Crystal  Symmetry  Method  Remark  Result
In0.1875Al0.125Ga0.6875As/In0.3125Al0.25Ga0.4375As0.9375Sb0.0625 on GaAs(001)  -  HSE06 with spin–orbit coupling  -  E_c(second layer) - E_c(first layer) 0.0210 eV; E_v(first layer) - E_v(second layer) -0.0954 eV; theoretical band gap E_g of the first layer 1.23 eV; theoretical band gap E_g of the second layer 1.15 eV
MgBr2/arsenene bilayer  -  r2SCAN+rVV10  -  binding energy per unit area 9.70 meV/Å^2; interface spacing 3.68 Å; interlayer dipole step -0.128 eV
RbLuS2(0001) [R-3m] covered by CeO2(111) [Fm-3m]  -  r2SCAN+rVV10  -  work per unit area to separate the interface into two free surfaces 0.383 J m⁻²; shortest interatomic distance across the interface 3.22 Å; dipole potential step across the interface 2.71 eV
tetragonal Fe3Pd4  I4/mmm  r2SCAN  -  density 10.14 g cm⁻³; E_hull (compound itself excluded from the hull) 7 meV/atom; crystal binding energy relative to isolated atoms 4.48 eV atom⁻¹; D(E_F) 0.61 per eV per atom
film of Hf5Te4(100) [I4/m] on CdS(110) [F-43m]  -  r2SCAN+rVV10 with HSE06 band edges  this method failed a lab check: a barrier's change between two metals on one substrate  electron Schottky barrier 0.0395 eV; hole Schottky barrier 2.07 eV
TiN(100) [Fm-3m] covered by FeNi(101) [P4/mmm]  -  r2SCAN+rVV10  -  work per unit area to separate the interface into two free surfaces 2.47 J m⁻²; shortest interatomic distance across the interface 2.02 Å; contact potential difference 2.16 eV
rhombohedral CaGa2Sb2O7  R32  HSE06  or more  HSE06 electron effective mass along the heaviest direction 50 m0
V3S(101) [I-42m] covered by TiSi(210) [Pnma]  -  r2SCAN+rVV10  -  work per unit area to separate the interface into two free surfaces 3.06 J m⁻²; shortest interatomic distance across the interface 2.33 Å
MnTe(10-12) [P63/mmc]/Ca2Al2O5(110) [Ima2] junction  -  r2SCAN+rVV10 with HSE06 band edges  -  E_v(film) - E_v(substrate) 1.32 eV; E_c(film) - E_c(substrate) -2.90 eV
MoO3(100) [Pnma]/SrN2O6(100) [Pa-3] junction  -  r2SCAN+rVV10 with HSE06 band edges  -  E_v(film) - E_v(substrate) -0.617 eV; E_c(film) - E_c(substrate) -3.19 eV
CdPb/a-HfO2 gate stack  -  r2SCAN with HSE06 band edges  a learned potential made the glass; doubtful  hole Schottky barrier 3.93 eV
HfRu(110) [Pm-3m] covered by Sn(101) [I41/amd]  -  r2SCAN+rVV10  -  work per unit area to separate the interface into two free surfaces 2.80 J m⁻²; shortest interatomic distance across the interface 2.80 Å; contact potential difference -0.449 eV
Fm-3m CaS(100) on Fdd2 PdF4(100)  -  r2SCAN+rVV10  -  work per unit area to separate the interface into two free surfaces 2.20 J m⁻²; shortest interatomic distance across the interface 2.12 Å; dipole potential step across the interface -5.50 eV
F-43m InP(110) on R-3c TeO3(11-20)  -  r2SCAN+rVV10  -  work per unit area to separate the interface into two free surfaces 2.82 J m⁻²; shortest interatomic distance across the interface 1.56 Å; dipole potential step across the interface -1.98 eV
MoTe2(0001) [P63/mmc] covered by CaTa4O11(11-20) [P6322]  -  r2SCAN+rVV10  -  shortest interatomic distance across the interface 2.95 Å
In5Cl9(01-12) [R-3c] covered by Tl(0001) [P63/mmc], coincidence cell 2  -  r2SCAN+rVV10  -  shortest interatomic distance across the interface 3.25 Å; dipole potential step across the interface -0.794 eV